crystal & space group & theory & result \\
\hline
Sr4CdO5 & No. 166 & HSE06 & calculated direct band gap 3.88 eV \\
KSbSe2 & P-1 & HSE06 & calculated direct band gap 2.10 eV \\
CuAl3P2Se2 & No. 115 & HSE06 & calculated direct band gap 1.90 eV; calculated band gap including spin-orbit coupling 1.86 eV \\
ZnSiN2 & No. 26 & HSE06 & calculated direct band gap 4.24 eV \\